Computed values

DFT-PBEsol run on KInSe (space group Cmcm) finished: isotropic shear modulus μ (Hill approximation) = 13.33 GPa, E_VRH = 34.09 GPa, Poisson's ratio (Voigt–Reuss–Hill average) = 0.279, longitudinal sound velocity vl (polycrystalline) = 3.221 km s⁻¹, speed of sound (shear waves, polycrystal) = 1.784 km s⁻¹, elastic-constant Debye temperature TD = 188.8 K